Simulation summary

CaTiO3 perovskite (1 Ti_Ca + 1 Ca vacancy per 8 f.u.), lowest in energy of the arrangements tried, cell shape and volume relaxed
functional: PBEsol
remark: not checked against measurements
energy relative to 0.75 perovskite CaTiO3 + 0.375 rutile TiO2: 155.7 meV per formula unit